DFT results

We ran EAM (force field) on MoNiCu in P-6m2 and found that its C44 is 23.63 GPa, its Poisson's ratio (Voigt–Reuss–Hill average) is 0.340, its longitudinal sound velocity v_l (polycrystalline) is 4.562 km s⁻¹, its transverse elastic wave velocity in the polycrystal is 2.244 km s⁻¹ and its Debye temperature from elastic wave velocities is 314.8 K. When YAg2Al3 in #191 is calculated with MACE-MPA-0 (machine-learned potential), the C44 is 51.32 GPa, the Poisson's ratio (Voigt–Reuss–Hill average) is 0.272, the longitudinal sound velocity v_l (polycrystalline) is 5.430 km s⁻¹, the transverse elastic wave velocity in the polycrystal is 3.037 km s⁻¹ and the Debye temperature from elastic wave velocities is 377.9 K. When CaLaAgCu in #216 is calculated with DFT-PBEsol, the C44 is 25.65 GPa, the Drude plasma energy ħω_p averaged over directions is 4.310 eV, the directionally averaged resistivity–mean free path product is 13.05 10⁻¹⁶ Ω m², the Poisson's ratio (Voigt–Reuss–Hill average) is 0.315, the longitudinal sound velocity v_l (polycrystalline) is 3.707 km s⁻¹ and the transverse elastic wave velocity in the polycrystal is 1.927 km s⁻¹. When Y2PtIn in #123 is calculated with PET-OMAD-S (machine-learned potential), the C44 is 41.88 GPa, the Poisson's ratio (Voigt–Reuss–Hill average) is 0.349, the longitudinal sound velocity v_l (polycrystalline) is 3.519 km s⁻¹, the transverse elastic wave velocity in the polycrystal is 1.693 km s⁻¹ and the Debye temperature from elastic wave velocities is 198.8 K. When SrAg2Al2 in #139 is calculated with PET-MAD-S 1.6 (machine-learned potential), the C44 is 24.67 GPa, the Poisson's ratio (Voigt–Reuss–Hill average) is 0.325, the longitudinal sound velocity v_l (polycrystalline) is 4.116 km s⁻¹, the transverse elastic wave velocity in the polycrystal is 2.095 km s⁻¹ and the Debye temperature from elastic wave velocities is 248.5 K. We ran MACE-MPA-0 (machine-learned potential) on Y3Ir2Au in #123 and found that its C44 is 43.50 GPa, its Poisson's ratio (Voigt–Reuss–Hill average) is 0.351, its longitudinal sound velocity v_l (polycrystalline) is 3.766 km s⁻¹, its transverse elastic wave velocity in the polycrystal is 1.805 km s⁻¹ and its Debye temperature from elastic wave velocities is 217.6 K. When Ti4WC4 in #87 is calculated with GFN1-xTB (tight binding), the C44 is 106.7 GPa, the Poisson's ratio (Voigt–Reuss–Hill average) is 0.286, the longitudinal sound velocity v_l (polycrystalline) is 7.518 km s⁻¹, the transverse elastic wave velocity in the polycrystal is 4.117 km s⁻¹ and the Debye temperature from elastic wave velocities is 626.1 K. When Nb7Ir in #139 is calculated with PET-OMat-S (machine-learned potential), the C44 is 39.70 GPa, the Poisson's ratio (Voigt–Reuss–Hill average) is 0.380, the longitudinal sound velocity v_l (polycrystalline) is 5.168 km s⁻¹, the transverse elastic wave velocity in the polycrystal is 2.272 km s⁻¹ and the Debye temperature from elastic wave velocities is 293.0 K.